Simulation summary

MoH2F8 (P1, No. 1) by r²SCAN -> formation energy per atom -2.3 eV/atom
chromium(III) telluride (11-20) (P-31c, No. 163) by r²SCAN -> work function φ 5.3 eV
Mo9Si (I41/a) by r²SCAN -> calculated E_gap 0.0 eV
BaNiC (P4322) by r²SCAN -> formation energy per atom -0.1 eV/atom